Calculated properties

amorphous Si0.9Hf0.1O2 on SiGe was studied in dielectric-dependent PBE0 (remark: a learned potential made the glass; this method failed its lab check), where its computed Eg of the dielectric equals 9.132 eV.